DFT results

* substrate-free Hf$_{0.5}$Zr$_{0.5}$O$_{2}$ film 8 cation layers thick, cut parallel to the (011) plane of the monoclinic P21/c crystal, planes occupied alternately by Hf and Zr, each termination modified by 1 × (2 N instead of 3 O) in a 38 Å² cell: HSE06 on r2SCAN+rVV10 geometries (remark: not checked against measurements; the k-mesh can miss a band edge) electron affinity from the bulk band edge for the surface with the higher vacuum level 0.57 eV, electron affinity from the bulk CBM at the surface with the lower vacuum level 0.53 eV